Computed values

Calculations on the capture of a free electron by vapor-phase WCl3(OH) with dissociation to WCl3⁻ + OH with PBE0-D3(BJ)//ωB97X-D3(BJ) (remark: not checked against measurements) yield a thermochemical onset at 0 K of 2.30 eV.
With B2GP-PLYP-D3(BJ)//ωB97X-D3(BJ), we obtain for the gas-phase DEA pathway from RhCl(NH2) to the fragment anion NH2⁻ and its neutral counterpart RhCl (remark: not checked against measurements; a ground state's spin is unsure) a thermochemical onset at 0 K of 1.80 eV.
With r2SCAN-D4//ωB97X-D3(BJ), we obtain for the gas-phase dissociative electron attachment e⁻ + IrCp(C2H4) → Ir(C2H4) + Cp⁻ (remark: not checked against measurements) a thermochemical onset at 0 K of 2.13 eV.
Calculations on the gas-phase dissociative ionization e⁻ + HNEt2 → NHEt + C2H5⁺ + 2 e⁻ (parent molecule: diethylamine) with ωB97M-V//ωB97X-D3(BJ) yield a thermochemical onset at 0 K of 11.43 eV.
Calculations on the gas-phase ion-pair dissociation e⁻ + RhO2 → RhO⁺ + O⁻ + e⁻ with B2GP-PLYP-D3(BJ)//ωB97X-D3(BJ) (remark: not checked against measurements) yield a thermochemical onset at 0 K of 12.08 eV.
Calculations on the gas-phase ion-pair formation e⁻ + MeCHO → CH3CO⁺ + H⁻ + e⁻ (parent molecule: acetaldehyde) with B2GP-PLYP-D3(BJ)//ωB97X-D3(BJ) (remark: not checked against measurements) yield a thermochemical onset at 0 K of 10.09 eV.
Calculations on the gas-phase dissociative ionization e⁻ + SiMe3(OCH2CF3) → SiMe3⁺ + OCH2CF3 + 2 e⁻ with PBE0-D3(BJ)//ωB97X-D3(BJ) (remark: not checked against measurements) yield a thermochemical onset at 0 K of 11.09 eV.
Calculations on the gas-phase ion-pair formation e⁻ + MoMeF4 → MoMeF3⁺ + F⁻ + e⁻ with r2SCAN-D4//ωB97X-D3(BJ) (remark: not checked against measurements) yield a thermochemical onset at 0 K of 9.61 eV.
Calculations on the gas-phase dissociative ionization e⁻ + CoCp(CO) → CoCp⁺ + CO + 2 e⁻ with CCSD(T)//ωB97X-D3(BJ) (remark: not checked against measurements; some of this molecule's thresholds have a large triples correction) yield a thermochemical onset at 0 K of 8.90 eV.
Calculations on the gas-phase dissociative electron attachment e⁻ + Rh(CO)(CNMe) → Rh(CO)⁻ + CNMe (CNMe: methyl isocyanide) with ωB97M-V//ωB97X-D3(BJ) (remark: not checked against measurements; unsure, as CCSD(T) disagrees) yield a thermochemical onset at 0 K of 0.81 eV.
Calculations on the gas-phase dissociative electron attachment e⁻ + AlMe2(SiH3) → AlMe(SiH3)⁻ + CH3 with B2GP-PLYP-D3(BJ)//ωB97X-D3(BJ) (remark: not checked against measurements) yield a thermochemical onset at 0 K of 2.11 eV.
Calculations on the SnH3 + rearranged NiPr2⁺ + 2e⁻ channel in the electron ionization of gas-phase SnH3(NiPr2) with B2GP-PLYP-D3(BJ)//ωB97X-D3(BJ) (remark: not checked against measurements) yield a thermochemical onset at 0 K of 7.62 eV.
With ωB97M-V//ωB97X-D3(BJ), we obtain for the gas-phase dissociative electron attachment e⁻ + ZrCpH3 → ZrH3⁻ + Cp (remark: not checked against measurements; a ground state's spin is unsure) a thermochemical onset at 0 K of 3.96 eV.
With PBE0-D3(BJ)//ωB97X-D3(BJ), we obtain for the gas-phase ion-pair formation e⁻ + Hf(SH)3 → Hf(SH)2⁺ + SH⁻ + e⁻ (remark: not checked against measurements) a thermochemical onset at 0 K of 8.75 eV.
Calculations on F⁻ production by DEA to gas-phase SnF4(CO) with SnF3(CO) as the neutral fragment with r2SCAN-D4//ωB97X-D3(BJ) (remark: not checked against measurements) yield a thermochemical onset at 0 K of 1.33 eV.
With r2SCAN-D4//ωB97X-D3(BJ), we obtain for the gas-phase dissociative ionization e⁻ + NiCl2(OMe2) → NiCl(OMe2) + Cl⁺ + 2 e⁻ (remark: not checked against measurements; the double hybrid and the other functionals disagree) a thermochemical onset at 0 K of 16.64 eV.
Calculations on the gas-phase dissociative electron attachment e⁻ + Ru(dmpd) → Ru⁻ + dmpd (dmpd: 2,4-dimethylpentadienyl) with r2SCAN-D4//ωB97X-D3(BJ) (remark: not checked against measurements; an atom's spin-orbit lowering may be too small) yield a thermochemical onset at 0 K of 2.15 eV.
Calculations on the gas-phase DEA pathway from Sn(NH2)2 to the fragment anion NH2⁻ and its neutral counterpart Sn(NH2) with r2SCAN-D4//ωB97X-D3(BJ) (remark: not checked against measurements) yield a thermochemical onset at 0 K of 2.55 eV.
With CCSD(T)//ωB97X-D3(BJ), we obtain for Cl⁺ fragment ion production via e⁻ + SnFCl3 → SnFCl2 + Cl⁺ + 2e⁻ in the gas phase (remark: not checked against measurements) a thermochemical onset at 0 K of 16.51 eV.
With PBE0-D3(BJ)//ωB97X-D3(BJ), we obtain for the gas-phase dissociative ionization e⁻ + SiMe2(NH2)2 → SiMe2(NH2) + NH2⁺ + 2 e⁻ (remark: not checked against measurements) a thermochemical onset at 0 K of 15.57 eV.
Calculations on O⁻ production by DEA to gas-phase Mo(O)HCl with MoHCl as the neutral fragment with r2SCAN-D4//ωB97X-D3(BJ) (remark: not checked against measurements) yield a thermochemical onset at 0 K of 5.23 eV.
Calculations on Br⁺ fragment ion production via e⁻ + RhOBr2 → RhOBr + Br⁺ + 2e⁻ in the gas phase with PBE0-D3(BJ)//ωB97X-D3(BJ) (remark: not checked against measurements) yield a thermochemical onset at 0 K of 14.20 eV.
Calculations on the gas-phase ion-pair formation e⁻ + BMe(OH) → BMe⁺ + OH⁻ + e⁻ with r2SCAN-D4//ωB97X-D3(BJ) (remark: not checked against measurements) yield a thermochemical onset at 0 K of 12.21 eV.
With r2SCAN-D4//ωB97X-D3(BJ), we obtain for the gas-phase DEA pathway from SiCl3(OSiH3) to the fragment anion SiH3O⁻ and its neutral counterpart SiCl3 (remark: not checked against measurements) a thermochemical onset at 0 K of 2.35 eV.